compound, space group, case, method, result
diamond cubic Si, -, "(N_i–Sn_Si) defect complex, charge -1, Cs symmetry, local vibrational mode: the 2nd highest of 3", DFT-r2SCAN, share of the mode's kinetic energy (on the defect's N) 0.75; share of the mode's kinetic energy (on a Si 1.75 Å from the defect's N) 0.18; share of the mode's kinetic energy (on a Si 1.76 Å from the defect's N) 0.06; angle of the motion from a ⟨100⟩ direction (for the defect's N) 18 degrees
4H-SiC, P63mc, "Al on Si's site next to interstitial H, 4H polytype, charge 0, Cs symmetry, local vibrational mode: the 3rd highest of 4, mostly of atoms other than the defect's H and Al, in a phonon gap", DFT-r2SCAN, "share of the mode's kinetic energy (on a nearby C) 0.40; share of the mode's kinetic energy (on a C 1.94 Å from the defect's Al) 0.21; share of the mode's kinetic energy (on a C 1.90 Å from the defect's Al, the higher in share of 2 such) 0.05; share of the mode's kinetic energy (on a C 1.90 Å from the defect's Al, the lower in share of 2 such) 0.04"